Calculated properties

periclase (MgO), Ag_Mg center, charge 0, spin 1/2, about D4h symmetry, nucleus: O with 5 Mg at 1.99 to 2.12 Å and 1 Ag at 2.26 Å, 2.26 Å from the atom with the most spin, mean of 4 alike by HSE06 → net p spin on the atom (in its PAW sphere) 0.037 electrons
4H-SiC, (N_C + V_Si) complex, at the h site of C and the k site of Si, spin moment 2 μB in charge state -1 and 1 μB in charge state -2 by r2SCAN → mass-weighted displacement ΔQ between the charge states (-1/-2) 0.64 amu^½ Å, largest displacement of an atom between the charge states (-1/-2) 0.05 Å
atomic I adsorbed on Co/Si-terminated CoSi(100) precovered with 0.6 iPr-dad per nm², 1.56 nm² cell, iPr-dad: 1,4-diisopropyl-1,4-diazabutadiene by RPBE//rev-vdW-DF2 (remark: the same calculation in rev-vdW-DF2 missed its lab check on clean surfaces; the clean surface's cell may differ in width) → change in adsorption energy from the clean surface (positive if weaker) -0.03 eV
free-standing (001) slab of polar orthorhombic (Pca21) HfO₂ with 6 cation layers, polar axis c, each side gains 2 H₂O for every 26 Å² cell, face names follow the film's polarization when cut by PBEsol on r2SCAN+rVV10 geometries (remark: not checked against measurements; the film left that phase as it relaxed, and what it became depends on the search) → excess energy per surface area (mean of both faces, relative to the crystal and free H2O at 0 K) -0.234 J/m², energy relative to the bulk monoclinic (P21/c) phase and free H2O at 0 K -3.7 meV per cation
a-InGaO (In:Ga = 3:1), O atom (bonded to 3 In and 1 Ga at 2.04 to 2.18 Å), pristine, quenched model 7 by LAK on r2SCAN geometries (remark: such values missed their lab check; a learned potential made the glass) → quadrupole coupling C_Q of ¹⁷O 1.07 MHz
cubic diamond (C), (As_C + Mg_C) complex, charge 0, spin 1/2, about C3v symmetry, nucleus: C with 4 C at 1.49 to 1.55 Å, 4.84 Å from the atom with the most spin, mean of 3 alike by r2SCAN on HSE06 geometries → net spin on the atom (in its Voronoi cell) 0.007 electrons
hexagonal InN (P63mc) in which Se substitutes for 1.39% of the N (dopant concentration 4.5×10²⁰ cm⁻³), non-SOC calculation, ordered array of neutral impurities, host at its undoped r2SCAN lattice constants by TASK on r2SCAN geometries (remark: not checked against measurements) → calculated band gap of the undoped host 0.585 eV
amorphous InGaZnO4 with 6.9 OH per nm², band of the Ga-O stretch of OH bonded to Ga (one mode per cell) at the reacting site before the step O-H* + O-SiH3* → (O)2SiH2* + H2 (earlier: SiH3(NiPr2) binds at O-H and loses NiPr2 as HNiPr2), 1.2 nm² cell by r2SCAN+rVV10 (remark: one small patch, and a learned potential made the glass) → mean length of the stretching bonds 1.821 Å, Cartesian force constant between the bond's two atoms (along the bond) 16.7 eV/Å²
EtCpH adsorbed on Al-terminated NiAl(100), EtCpH: 1-ethylcyclopentadiene by RPBE//rev-vdW-DF2 (remark: the same calculation in rev-vdW-DF2 missed its lab check) → adsorption energy (negative if bound) -1.30 eV, formation energy (against CH4(g) and H2(g)) 6.64 eV
amorphous Ta2O5 with 4.7 OH per nm², reaction O-H* + O-Ta(NMe2)4* → (O)2Ta(NMe2)3* + HNMe2 (later ligand exchange; following O-H* + Ta(NMe2)5 → O-Ta(NMe2)4* + HNMe2; the grafted Ta is bonded to one O and one OH of the surface), 1.27 nm² cell by RPBE//r2SCAN+rVV10 (remark: not checked against measurements; one patch of a glass that a learned potential made) → reaction energy (to the separated products) -1.35 eV, reaction energy (to the separated products, at the best site found) -1.56 eV, reaction energy (to the adsorbed products, before desorption) -0.93 eV, desorption energy of the gaseous product -0.42 eV
CH₃CHCHC* → CH₂CHCHC* + H* on the Ni/Si-terminated NiSi(010) surface (lattice parameters b < a < c) by rev-vdW-DF2 → C-H distance in the transition state (breaking bond) 1.54 Å, magnitude of the transition state's imaginary frequency (rigid slab) 1037 cm-1, net Bader charge on the adsorbate in the transition state -1.70 e, zero-point correction to the forward barrier -0.15 eV
bare cubic TaN(100), distorted, reacted SiI4 (split into I2Si (on Ta) and 2 × I (on Ta)), coverage 0.65 per nm² by r2SCAN on r2SCAN+rVV10 geometries (remark: the thin slab distorts; the surface is metastable, as it has a lower form; other products may be lower) → work function with the adsorbate 4.49 eV
CHCHCHCHCCHCH adsorbed on Al/Cu-terminated η2-CuAl(001) (axes b < c < a) by RPBE//rev-vdW-DF2 (remark: the same calculation in rev-vdW-DF2 missed its lab check) → formation energy (against CH4(g) and H2(g)) 10.21 eV
α-quartz SiO₂(10-10), vicinal silanol density 7.6 nm⁻², band of the antisymmetric C-H stretch of CH3 bonded to Si (6 modes per cell) at the reacting site after the step O-H* + SiMe3(NMe2) → O-SiMe3* + HNMe2, A_cell = 1.3 nm² by PBEsol (remark: not checked against measurements; the product may have lower forms; rough, from few k-points) → infrared intensity (per cell, summed over both in-plane directions) 10 km/mol
CH₃NCH₂ on Al-terminated Al₃Ti(110) with 11.4 C atoms per nm² preadsorbed, lateral cell area: 1.4 nm² by RPBE//rev-vdW-DF2 (remark: the same calculation in rev-vdW-DF2 missed its lab check on clean surfaces; the surface itself rearranges; may include a further rebuilding of the surface) → adsorption energy (negative if bound) -1.53 eV, change in adsorption energy from the clean surface (positive if weaker) -1.14 eV
amorphous In-Ga-Zn oxide (In:Ga:Zn = 5:1:6), In atom (bonded to 6 O; 3.80 Å from the defect) at an O vacancy with one H 2.4 Å away (charge -1; as H on metal; the missing O was bonded to 1 In and 2 Zn; the metals nearest to the vacant site are Zn at 1.5 Å, Zn at 1.6 Å, In at 2.4 Å, Zn at 2.8 Å and Zn at 2.9 Å) by LAK on r2SCAN geometries (remark: such values missed their lab check, which had only other elements; a learned potential made the glass; it may ionize in a larger cell; metals trap two of the electrons, and in HSE06 such forms are almost never as stable as charge +1) → quadrupole coupling C_Q of ¹¹⁵In 132 MHz